Simulation summary

| Formula | Case | Theory | Remark | Thermochemical threshold energy at 0 K [eV] |
|---|---|---|---|---|
| dipolar dissociation (DD) channel e⁻ + CHF2CN → H⁻ + [CF2CN]⁺ + e⁻ (gas phase) | parent molecule: difluoroacetonitrile | B2GP-PLYP-D3(BJ)//ωB97X-D3(BJ) | not checked against measurements | 12.98 |
| the gas-phase dissociative ionization e⁻ + SiF3(NH2) → SiF2(NH2)⁺ + F + 2 e⁻ | - | CCSD(T)//ωB97X-D3(BJ) | not checked against measurements | 14.61 |
| gas-phase dissociative ionization e⁻ + ZnEt(NEtMe) → ZnEt + NEtMe⁺ (rearranged) + 2 e⁻ | - | PBE0-D3(BJ)//ωB97X-D3(BJ) | not checked against measurements | 8.07 |
| electron-impact ion-pair formation from gas-phase SiOF(OH) yielding SiOF⁺ and OH⁻ | - | ωB97M-V//ωB97X-D3(BJ) | not checked against measurements | 13.68 |
| gas-phase dissociative electron attachment e⁻ + AlMe(NH2) → AlMe + NH2⁻ | - | PBE0-D3(BJ)//ωB97X-D3(BJ) | not checked against measurements | 2.49 |
| the gas-phase dissociative electron attachment e⁻ + Ir(allyl) → Ir⁻ + allyl | - | B2GP-PLYP-D3(BJ)//ωB97X-D3(BJ) | not checked against measurements; includes a large, rough spin-orbit shift | 1.86 |
| e + Ru(OH) → Ru+ + OH- + e (ion-pair production, gas phase) | - | PBE0-D3(BJ)//ωB97X-D3(BJ) | not checked against measurements; an atom's spin-orbit lowering may be too small | 8.92 |
| gas-phase dissociative electron attachment e⁻ + Hf(NMe2)3(OiPr) → Hf(NMe2)3 + OiPr⁻ | - | ωB97M-V//ωB97X-D3(BJ) | not checked against measurements | 3.70 |
| gas-phase electron-impact dissociative ionization e + Mo(CO)2(N2) → Mo(CO)(N2)⁺ + CO + 2e | - | CCSD(T)//ωB97X-D3(BJ) | not checked against measurements; a large triples correction | 8.43 |
| dipolar dissociation (DD) channel e⁻ + SbO2F → O⁻ + [SbOF]⁺ + e⁻ (gas phase) | - | CCSD(T)//ωB97X-D3(BJ) | not checked against measurements | 11.28 |
| gas-phase dissociative ionization e⁻ + SiCpH → SiH + Cp⁺ + 2 e⁻ | - | r²SCAN-D4//ωB97X-D3(BJ) | not checked against measurements | 11.21 |
| HfI2⁺ formation from gas-phase HfI3 (e⁻ + HfI3 → HfI2⁺ + I + 2e⁻) | - | B2GP-PLYP-D3(BJ)//ωB97X-D3(BJ) | not checked against measurements; includes a large, rough spin-orbit shift | 10.92 |
| ZrF2(NH2)⁺ formation from gas-phase ZrF3(NH2) (e⁻ + ZrF3(NH2) → ZrF2(NH2)⁺ + F + 2e⁻) | - | B2GP-PLYP-D3(BJ)//ωB97X-D3(BJ) | not checked against measurements | 13.74 |
| dipolar dissociation (DD) channel e⁻ + HfH2F → F⁻ + [HfH2]⁺ + e⁻ (gas phase) | - | ωB97M-V//ωB97X-D3(BJ) | not checked against measurements; a structure keeps a stray imaginary mode | 10.76 |
| gas-phase dissociative electron attachment e⁻ + Mo(NtBu)2(NMe2) → Mo(NtBu)2 + NMe2⁻ | - | B2GP-PLYP-D3(BJ)//ωB97X-D3(BJ) | not checked against measurements; a ground state's spin is unsure | 3.38 |
| gas-phase ion-pair formation e⁻ + TaF5(py) → TaF5⁻ + pyridine⁺ + e⁻ | py: pyridine | B2GP-PLYP-D3(BJ)//ωB97X-D3(BJ) | not checked against measurements | 9.57 |